Simulation summary

Within r2SCAN+rVV10, As4Ge3MgNi (P3m1) (ISPIN = 1) is found to have a volume of 20.8 Å³ per atom. Mg5Ni2O8 (P-3m1) was studied in r2SCAN meta-GGA, where its largest atomic moment equals 1.72 μB, its magnetisation equals 0.00 T and its lead of parallel spins over the best other order equals -100 meV per magnetic atom. Within r2SCAN meta-GGA, GeIn2O6Sr (Cmmm) is found to have a magnetic moment of 0.00 μB per atom. bismuth palladium hafnium selenide (Bi2PdHfSe6) (P3) was studied in r2SCAN+rVV10, where its density equals 7.30 g/cm³, its energy above competing phases equals 60 meV/atom, its cohesive energy equals 3.94 eV/atom and its states at Fermi level equals 0.19 per eV per atom. Within r2SCAN+rVV10, sodium lanthanum bismuth selenide (Na3LaBi2Se6) (C2/m) is found to have a bulk modulus of 40 GPa. Within r2SCAN meta-GGA, FeNi4 intermetallic (I4/m) is found to have a volume of 10.8 Å³ per atom. Within r2SCAN+rVV10, platinum rhodium selenide (PtRh2Se5) (P-1) (ISPIN = 1) is found to have a calculated band gap of 0.00 eV. Within r2SCAN meta-GGA, Ni9N (Cmmm) (remark: the magnetic order is undecided) is found to have a largest atomic moment of 0.83 μB, a magnetisation of 0.61 T, a size of the spin polarisation at Fermi level of 70 % and a lead of parallel spins over the best other order of 0.0 meV per magnetic atom. Within r2SCAN+rVV10, copper indium aluminum telluride (CuInAlTe4) (P21) is found to have a volume of 30.9 Å³ per atom. platinum carbide (PtC) (F-43m) was studied in r2SCAN+rVV10, where its formation energy equals 0.91 eV per atom. Within a photovoltaic cell's simulation (drift-diffusion, with HSE06's gap and AMSET on r2SCAN's bands), ordered SnSe0.125S0.875 (R3) (light: lamp, lifetime: 1, gap: HSE06, bands: semilocal) is found to have a cell efficiency under the lamp of 18.7 %, an open-circuit voltage under the lamp of 0.55 V, a short-circuit current per watt under the lamp of 470 mA/W and a fill factor under the lamp of 72 %. iron arsenide (Fe7As17) (C2/m) was studied in r2SCAN meta-GGA (remark: the magnetic order is undecided), where its magnetic moment equals 0.12 μB per atom. As4F9In3 (R-3m) was studied in HSE06 hybrid DFT, where its calculated band gap equals 0.74 eV. tantalum silicide (Ta4Si) (P-1) was studied in r2SCAN meta-GGA, where its density equals 14.54 g/cm³, its energy above competing phases equals 62 meV/atom, its cohesive energy equals 7.62 eV/atom and its states at Fermi level equals 0.61 per eV per atom. Within r2SCAN+rVV10, vanadium gold antimonide (VAu4Sb3) (Cmmm) is found to have a volume of 21.2 Å³ per atom. magnesium molybdenum oxide (MgMo3O6) (C2) was studied in r2SCAN+U, where its magnetic moment equals 0.20 μB per atom. A (023) slab of cobalt boride (Co3B) (Cmcm) was studied in r2SCAN meta-GGA, where its work function equals 4.84 eV. Within r2SCAN+rVV10, a (11-20) slab of Cd2Na6O8 (R3m) is found to have a work function of 3.42 eV. Mn2Ru2Al intermetallic (I4/mmm) was studied in r2SCAN meta-GGA, where its shear modulus equals 93 GPa and its Young's modulus equals 233 GPa. Within r2SCAN+rVV10, lanthanum manganese boride (LaMnB) (P4/nmm) (remark: the magnetic order is undecided) is found to have a magnetic moment of 0.81 μB per atom. Within r2SCAN+U, iron fluoride (FeF3) (Pmma) is found to have a density of 3.69 g/cm³ and an energy above competing phases of 154 meV/atom. As measured, FeF3 (D0_12, R-3c) has a density of 3.52 g/cm³. Within r2SCAN+rVV10, barium zirconium niobium selenide (BaZrNbSe5) (C2/m) (remark: the magnetic order is undecided) is found to have a magnetic moment of 0.01 μB per atom. cobalt hafnium sulfide (CoHfS3) (P3m1) was studied in r2SCAN+rVV10 (remark: the magnetic order is undecided), where its magnetic moment equals 0.01 μB per atom. lanthanum oxide (La4O5) (R-3m) was studied in r2SCAN meta-GGA, where its formation energy equals -3.39 eV per atom.